| Crystal | Space group | Method | Remark | Formation energy per atom [eV atom⁻¹] |
|---|---|---|---|---|
| Cu5Ge (copper germanide) | Cmmm | DFT (r2SCAN) | - | 0.02 |
| InVO4 (indium vanadium oxide) | I41/a | MS1 | - | -2.06 |
| K2PtSb2 (potassium platinum antimonide) | Cmcm | optPBE-vdW | - | -0.50 |
| As1 Mn2 P1 Se8 | P-1 | vdW-DF-cx | doubtful: it includes the strain energy of another functional's geometry | -0.25 |
| MgCd3Hg2Te6 (magnesium cadmium mercury telluride) | P3m1 | DFT-PBEsol | - | -0.37 |
| Be3 Hg1 S1 Te3 | Amm2 | DFT (r2SCAN) | - | -0.46 |
| ScTiCuGa | P4mm | LAK | - | -0.32 |
| La2AuZn intermetallic | Pm | r2SCAN+SOC | doubtful: it includes the strain energy of another functional's geometry | -0.60 |
| BaMgGa2Al intermetallic | I-4m2 | PET-MAD-S 1.6 (machine-learned potential) | - | -0.43 |
| Mg3Zn5O8 (magnesium zinc oxide) | P3m1 | r2SCAN+rVV10 | - | -2.12 |
| AsSBr | P-1 | vdW-DF3-opt2 | - | -0.47 |
| MgSnN2 | Pna21 | DFT (r2SCAN) | doubtful: two programs disagree under PBEsol | -0.50 |
| CsCaIrH6 (cesium calcium iridium hydride) | F-43m | DFT (LDA) | doubtful: it includes the strain energy of another functional's geometry | -0.51 |
| Mg5 S4 Te1 | R3m | r2SCAN+D3(BJ) | doubtful: it includes the strain energy of another functional's geometry | -1.52 |
| Al2 B1 Ga1 N4 | Pm | DFT-PBEsol | - | -1.02 |
| Cs2AuPbF6 | Fm-3m | SevenNet-l3i5 (machine-learned potential) | - | -2.13 |
| PbMg3Zn2Se6 | Cm | DFT (r2SCAN) | - | -1.05 |
| Al3 Cu2 Pd1 Sc1 Zr2 | Amm2 | DFT (r2SCAN) | - | -0.62 |
| Sc2TiB6 | P6/mmm | r2SCAN+rVV10 | - | -0.97 |
| Zr2TaRu6Zn3 | Cmmm | AM05 | doubtful: it includes the strain energy of another functional's geometry | -0.25 |
| Cd2Hg2Zn3Te7 | R3m | PET-OMat-S (machine-learned potential) | - | -0.36 |
| In3TaS4 (indium tantalum sulfide) | I-43m | DFT (LDA) | - | -0.58 |
| Sr3Mg2Cu2As4 | P-3m1 | hybrid DFT (HSE06) | - | -1.02 |
| Hf6ZrTiPd4 intermetallic | I4mm | SCAN | doubtful: it includes the strain energy of another functional's geometry | -0.55 |
| Zr2AuAg | Cmmm | r2SCAN+rVV10 | - | -0.27 |
| La1 N1 Ni1 Si1 | P4/nmm | DFT (LDA) | - | -1.29 |
| CsTlHfF6 (cesium thallium hafnium fluoride) | P312 | rSCAN | doubtful: it includes the strain energy of another functional's geometry | -3.40 |
| CsLiTe | P-6m2 | MACE-MPA-0 (machine-learned potential) | - | -1.05 |
| AgHg2GaS4 (silver mercury gallium sulfide) | I-42m | MS1 | - | -0.31 |
| CoGe2 | Fm-3m | SCAN | - | -0.15 |
| ZrTiMo2N4 (zirconium titanium molybdenum nitride) | Pmmm | SevenNet-l3i5 (machine-learned potential) | - | -0.95 |
| Ca1 O2 Se2 W1 | I41 | optB88-vdW | - | -1.70 |